Computed values

Al₃Ir₂Rh₄Sn₃ (space group Pmmm) by LDA => density of states within about 0.4 eV of the Fermi level 0.416 states/eV per atom
FePtNi14 (space group Amm2), -2.25% biaxial strain in the (100) plane by r²SCAN => density of states within about 0.4 eV of the Fermi level 1.028 states/eV per atom, spin polarisation near the Fermi level -73.38 %, largest spin moment on one atom 3.147 μB, energy relative to the unstrained cell 17.20 meV/atom, mean in-plane stress, positive in tension -11.55 GPa
V11Ni (space group Immm) by PBEsol (remark: doubtful: the average over energy may be far from the value at the Fermi level itself, and can even change the other way) => density of states within about 0.4 eV of the Fermi level 1.229 states/eV per atom
ordered NiZr₀.₆₂₅Ti₀.₃₇₅ (space group I4/mmm), strained +2.25% in shear between [100] and [001] by OFR2 => density of states within about 0.4 eV of the Fermi level 1.117 states/eV per atom
Ca₃FeMn₂O₉ (space group P3m1), in the Sr₃Mn₂FeO₉ lattice by r²SCAN => density of states within about 0.4 eV of the Fermi level 0.310 states/eV per atom, spin polarisation near the Fermi level 33.89 %, largest spin moment on one atom 3.315 μB
Cu₉GeIn₂ (space group P4/mmm) by HISS => density of states within about 0.4 eV of the Fermi level 0.242 states/eV per atom
C₃Hf₄In (space group P6₃/mmc) by LDA => density of states within about 0.4 eV of the Fermi level 0.218 states/eV per atom
AgAuSn₄ (space group Imma) by r²SCAN => density of states within about 0.4 eV of the Fermi level 0.407 states/eV per atom
ordered Co₃Al₂.₅Ga₁.₅ (space group Pm), Pm-ordered, unlike-pair fraction 58% by PBEsol => density of states within about 0.4 eV of the Fermi level 0.706 states/eV per atom, energy relative to the Pm order with 75% unlike pairs 2.497 meV/atom
WTiMo2S8 (space group Imm2), +1.6% uniaxial strain along [001] by rev-vdW-DF2 => density of states within about 0.4 eV of the Fermi level 0.301 states/eV per atom, energy relative to the unstrained cell 2.489 meV/atom, uniaxial stress, positive in tension 2.961 GPa
Mn₄NbTi₃ (space group Pmmm) by HSE06 => density of states within about 0.4 eV of the Fermi level 0.895 states/eV per atom
Ti4S5Te3 (space group P3m1) by MGGAC => density of states within about 0.4 eV of the Fermi level 0.450 states/eV per atom
Fe2Pd7 (space group Fmmm), no spin by BEEF-vdW => density of states within about 0.4 eV of the Fermi level 1.927 states/eV per atom
CrMn₆Ti₅ (space group Immm) by r²SCAN => density of states within about 0.4 eV of the Fermi level 0.944 states/eV per atom
Sn₂Te (space group C2/m) by PBEsol => density of states within about 0.4 eV of the Fermi level 0.371 states/eV per atom
BaNbO₈P₂ (space group P3̄m1), strained +2.25% in shear between [0001] and [11̄00] by r²SCAN (remark: doubtful: a missing or small moment may come from starting with too little spin, or none) => density of states within about 0.4 eV of the Fermi level 0.384 states/eV per atom
AlCo₂Sn (space group I4/mmm) by r²SCAN => density of states within about 0.4 eV of the Fermi level 0.296 states/eV per atom, spin polarisation near the Fermi level 21.94 %, largest spin moment on one atom 0.829 μB
Cu₈PbPt₆Sn (space group P1̄), -1.5% (001) biaxial strain by BEEF-vdW => density of states within about 0.4 eV of the Fermi level 0.327 states/eV per atom
AlCrNi₂ (space group Pm3̄m) by PBEsol (remark: not the ground state) => density of states within about 0.4 eV of the Fermi level 0.924 states/eV per atom, spin polarisation near the Fermi level 12.78 %, largest spin moment on one atom 2.248 μB, energy relative to the Fm-3m order 30.41 meV/atom
ordered TaMo₀.₅W₀.₅SiC₃ (space group Cm), -1.2% (001) biaxial strain by vdW-DF-cx => density of states within about 0.4 eV of the Fermi level 0.420 states/eV per atom
Nb₂Ni (space group Cmmm), atomic ordering with Amm2 symmetry by LDA => density of states within about 0.4 eV of the Fermi level 1.102 states/eV per atom
Al₆NbW (space group Cmmm) by LDA => density of states within about 0.4 eV of the Fermi level 0.357 states/eV per atom
InCuO (space group P21/m), at 1.5 GPa by MS1 => density of states within about 0.4 eV of the Fermi level 0.158 states/eV per atom
C₇Ge₈Si (space group P3m1), under 2 GPa pressure by r2SCAN+rVV10 => density of states within about 0.4 eV of the Fermi level 0.226 states/eV per atom
Ge₃Sc₅ (space group P6₃/mcm), +1.5% (0001) biaxial strain by HSE06 (remark: doubtful: the average over energy may be far from the value at the Fermi level itself, and can even change the other way) => density of states within about 0.4 eV of the Fermi level 0.433 states/eV per atom
C₁₈H₁₂N₂Se₂ (space group P1̄), under 6 GPa pressure by HSE06+D3(BJ) => density of states within about 0.4 eV of the Fermi level 0.045 states/eV per atom
Ir₄Mg₂Si₄Sr (space group I4̄2m), -2% uniaxial deformation along [100] by vdW-DF-cx => density of states within about 0.4 eV of the Fermi level 0.380 states/eV per atom
Bi₂Ni₈P (space group Immm) by HSE06 => density of states within about 0.4 eV of the Fermi level 0.470 states/eV per atom
Ag2Zn5Al (space group Pbam) by LAK => density of states within about 0.4 eV of the Fermi level 0.290 states/eV per atom
Ge₄N₃P₅ (space group R3) by SCAN => density of states within about 0.4 eV of the Fermi level 0.179 states/eV per atom
FePTa₄ (space group P4/mcc), -2.4% (001) biaxial strain by SCAN => density of states within about 0.4 eV of the Fermi level 0.758 states/eV per atom
ordered ScHf₀.₅Zr₁.₅Zn₃ (space group I4mm) by PBEsol => density of states within about 0.4 eV of the Fermi level 0.733 states/eV per atom